Simulation summary

Calculations on trigonal In₂SbSeS [P-3m1] with r²SCAN+rVV10 yield a B0 of 27 GPa.
With r2SCAN meta-GGA, we obtain for monoclinic Ta₂V₃S₈ (tantalum vanadium sulfide) [C2/m] a theoretical density of 5.41 g/cm3, an energy relative to competing phases of 20 meV per atom and an atomization energy per atom of 5.37 eV per atom.
Calculations on the (100) surface of MnH4P2O6 [C2/c] with r²SCAN+U+rVV10 yield an ionization energy of 6.4 eV.
Calculations on Tm2BeO4 [Pnma] with r2SCAN meta-GGA yield a volume per atom of 12 Å³/atom.
Calculations on trigonal Ti₆N (titanium nitride) [P-31m] with r2SCAN meta-GGA yield a net magnetic moment μ of 0.0 Bohr magnetons per atom.
Calculations on the (001) tetragonal intermetallic IrPt₂Al₂ surface [I4/mmm] (slab: large) with r2SCAN meta-GGA yield a r2SCAN-calculated fluorine adsorption energy ΔE_F of 0.27 eV.
With r2SCAN meta-GGA, we obtain for tetragonal RhTaO₄ (rhodium tantalum oxide) [I4₁md] a theoretical electronic band gap of 1.3 eV.
Calculations on MgCdSeS [P3m1] with r²SCAN+rVV10 yield a B0 of 56 GPa.
Calculations on orthorhombic intermetallic Nb₇Co₆Au₈Sn₇ [Amm2] with r²SCAN+rVV10 yield a net magnetic moment μ of 0.0 Bohr magnetons per atom.
With r2SCAN meta-GGA, we obtain for trigonal Ta₇Pb₂C₆ (tantalum lead carbide) [P-3m1] an enthalpy of formation of -0.5 eV per atom.
Calculations on trigonal Tl₂WO₆ (thallium tungsten oxide) [P321] with r²SCAN+U yield a net magnetic moment μ of 0.0 Bohr magnetons per atom.
Calculations on orthorhombic CaZn₂WN₄ (calcium zinc tungsten nitride) [Pbca] with HSE06 hybrid DFT yield a theoretical electronic band gap of 3.6 eV.